According to AM05, Sn₂PdLa₈ (C2/m) (remark: doubtful: it includes the strain energy of another functional's geometry) has an energy of formation of -0.43 eV per atom.

At the DFT (PBEsol) level, Ti2Ni12AlGa (I4/mmm) shows an energy of formation of -0.47 eV per atom.